{"formula": "gaseous Ru(PF3)5", "case": "name: pentakis(trifluorophosphine)ruthenium", "xc": "ωB97M-V//ωB97X-D3(BJ)", "P 3p AO contribution to the excess-electron MO (optimized anion) [%]": 29, "Ru 4d AO contribution to the excess-electron MO (optimized anion) [%]": 27, "P 3s AO contribution to the excess-electron MO (optimized anion) [%]": 20, "F 2p AO contribution to the excess-electron MO (optimized anion) [%]": 13, "portion of the geometry-optimised anion's extra-electron orbital falling outside the shells occupied in the free atoms [%]": 8, "rms radius of the added electron's orbital at the anion equilibrium geometry [Å]": 2.1}